Computed values

β-Si3N4 (space group P63/m), interstitial Ir, charge +1, spin 1, about S6 symmetry, nucleus: Ir with 6 N at 2.46 Å and 6 Si at 2.81 Å, part of the defect and with the most spin by PBEsol on HSE06 geometries (remark: transition-metal guests' couplings missed their lab check; the orbital term is left out, and may be large; the isotropic part lacks core polarization) -> anisotropic ¹⁹³Ir hyperfine constant b (A∥ = a + 2b) -7.80 MHz